DFT results

r2SCAN with HSE06 band edges gives the Cu self-interstitial (Cuᵢ) in Cu₂AgPS₄ (#121) (remark: further charges may be stable) a spectral width of the emission at T = 300 K (h⁺ capture, initial q = -1) of 0.32 eV.
r2SCAN+rVV10 with HSE06 band edges predicts that a Li substitutional on Cd (LiCd) in InCdPS (#160) (remark: further charges may be stable) has a PL band width W(300 K) for electron capture by the 0 state of 0.42 eV.
r2SCAN+rVV10 with HSE06 band edges gives antisite Cd on the Rb sublattice (CdRb) in CdRbCl₃ (#62) a spectral width of the emission at T = 300 K (h⁺ capture, initial q = 0) of 0.61 eV.
r2SCAN+rVV10 with HSE06 band edges gives a vacant Mg site (VMg) in ordered Mg₀.₄Cd₀.₆Se (#119) a PL band width W(300 K) for electron capture by the -1 state of 0.41 eV.
r2SCAN+rVV10 with HSE06 band edges predicts that a Li substitutional on Mg (LiMg) in Mg₂Na₁₄Te₉ (#147) (remark: further charges may be stable) has a PL band width W(300 K) for electron capture by the 0 state of 0.42 eV.
r2SCAN+rVV10 with HSE06 band edges predicts that the Rb self-interstitial (Rbᵢ) in PtRb₂Cl₆ (#225) (remark: further charges may be stable) has a spectral width of the emission at T = 300 K (h⁺ capture, initial q = 0) of 0.47 eV.
r2SCAN with HSE06 band edges predicts that a N substitutional on O (NO) in ordered Sn₀.₅Ge₀.₅O₂ (#65) (site 4h at 0.21 0 0.5) (remark: further charges may be stable) has a spectral width of the emission at T = 300 K (h⁺ capture, initial q = -1) of 0.61 eV.
r2SCAN with HSE06 band edges gives a vacant Al site (VAl) in AlYTeO₆ (#163) a PL band width W(300 K) for electron capture by the -2 state of 0.75 eV.